With r²SCAN+D3(BJ), we obtain for a freestanding sheet of In₄Te₃S (remark: doubtful) an E_vac − E_VBM of 5.89 eV. With HISS+SOC, we obtain for tetragonal zircon BiVO₄ (100) in I4₁/amd (3.7 Å film) an E_vac − E_VBM of 8.70 eV. With MVS, we obtain for Pb₃Sn₂Se₅ (112̄0) in R3̄m (4.3 Å film) an E_vac − E_VBM of 5.03 eV. With HSE06 hybrid DFT, we obtain for In₂Ga₃As₂Sb₃ (010) in Imm2 (8.6 Å film) an E_vac − E_VBM of 4.84 eV.